Calculated properties

Formula; Symmetry; Theory; Reflectance (λ = 450 nm) [%]; Reflectance (λ = 550 nm) [%]; Reflectance (λ = 633 nm) [%]; Reflectance (λ = 650 nm) [%]
AgZn3Ga; Cmcm, orthorhombic; DFT-r2SCAN; 79; 76; 73; 73
BaRu2P2; I4/mmm, tetragonal; DFT-r2SCAN; 39; 40; 48; 49
La2Pt4GaSn3; P-4m2; DFT-r2SCAN; 38; 48; 50; 53
CaYCo2Si4; Amm2; DFT-r2SCAN; 41; 36; 45; 46
TaVIr2; P4/mmm, tetragonal; DFT-r2SCAN; 56; 51; 51; 51
Ta3WMo8; Immm, orthorhombic; DFT-r2SCAN; 58; 55; 58; 58
NiCrN2; I-42d, tetragonal; DFT-r2SCAN; 50; 48; 45; 46
AgNiS2; R-3m, rhombohedral; DFT-r2SCAN; 43; 38; 34; 32
NbNi4Ru; F-43m, cubic; DFT-r2SCAN; 62; 61; 62; 63
Ca3MgPd8; R3m; DFT-r2SCAN; 51; 56; 62; 63
EuCdPb; P63mc, hexagonal; DFT-r2SCAN; 60; 64; 59; 58
Mg3Hf5; Pmm2; DFT-r2SCAN; 57; 59; 61; 62